Calculated properties

[r2SCAN] HgZnSSe in R3m, +3% biaxial strain in the (0001) plane: volume per atom = 25.2 A^3/atom
[PET-MAD-S 1.6 (machine-learned potential)] Mg5In2 in C2/m, +2% biaxial strain in the (100) plane (remark: doubtful): volume per atom = 23.4 A^3/atom
[MS2] L10 AuCu in P4/mmm (remark: doubtful): avg. Fermi velocity v_F = 10.80 10⁵ m/s
[PBE+rVV10L] WMo in Cmmm: electronic density of states near the Fermi level (within about 0.4 eV) = 0.570 states/eV per atom
[PBEsol] cubic Mn3Ga in Fm-3m, +1.5% uniaxial strain along [110]: electronic density of states near the Fermi level (within about 0.2 eV) = 0.969 states/eV per atom, avg. Fermi velocity v_F = 1.596 10⁵ m/s, maximum local spin moment = 2.508 μ_B, energy difference ΔE with respect to the unstrained lattice = -0.817 meV/atom, σ_uniaxial (tensile > 0) = 0.738 GPa; vs measured: unstrained Mn3Ga (D0_22, I4/mmm): ordered moment 3.29 μB (for Mn, 2b site, total magnitude, tilted 21 deg from c-axis, neutron diffraction)
[PBE] Si3N4 in I-43d, on the lattice of Ge3N4: lowest zone-center optical phonon frequency (negative if imaginary) = 272.8 1/cm, average ε_∞ = 5.237; vs measured: unstrained Si3N4 (amorphous): electronic permittivity 4.2
[r2SCAN+rVV10] TaWN2 in P3m1, +0.8% biaxial strain in the (0001) plane: electronic density of states near the Fermi level (within about 0.2 eV) = 0.577 states/eV per atom
[PBEsol] AlSb in F-43m, on the lattice of GaSb (remark: doubtful): CBM effective mass = 0.32 mₑ; vs measured: unstrained AlSb (F-43m): electron mass 0.3 m_e (approximate)
[LDA] VTaCSi in R3m: electronic density of states near the Fermi level (within about 0.2 eV) = 0.910 states/eV per atom, avg. Fermi velocity v_F = 3.448 10⁵ m/s
[MACE-MPA-0 (machine-learned potential)] LiBiO3 in R-3c: G_H = 50.54 GPa, Young's modulus E in the Hill approximation = 130.6 GPa, elastic stiffness coefficient c11 = 179.9 GPa, elastic stiffness coefficient c12 = 76.35 GPa, elastic stiffness coefficient c13 = 70.35 GPa, elastic stiffness coefficient c33 = 153.0 GPa
[WC] SnGe3Si2N8 in Pm (remark: doubtful: it includes the strain energy of another functional's geometry): E_form = -0.33 eV per atom
[r2SCAN] SnGeS2 in Pm: CBM effective mass = 0.20 mₑ
[PBEsol] YAl3InN5 in Imm2: harmonic mean of the directional hole effective masses = 0.467 mₑ
[r2SCAN] L12 TaCo3: electronic density of states near the Fermi level (within about 0.2 eV) = 0.814 states/eV per atom, avg. Fermi velocity v_F = 2.841 10⁵ m/s
[PBEsol] Sr3Ca3Au2ZnHg in Amm2, -2.4% biaxial strain in the (001) plane (remark: doubtful): electronic density of states near the Fermi level (within about 0.2 eV) = 0.590 states/eV per atom
[CHGNet 0.3.0+D3(BJ) (machine-learned potential)] Ga2PAs in Cm, +1.5% uniaxial strain along [100]: energy difference ΔE with respect to the unstrained lattice = 0.507 meV/atom, σ_uniaxial (tensile > 0) = 0.537 GPa